First-principles data

[HSE06] Mg4Au2Ag3 in P-3m1, No. 164, V_Au⁰ defect, 36-site supercell: density of states within about 0.4 eV of the Fermi level = 0.253 states/eV per atom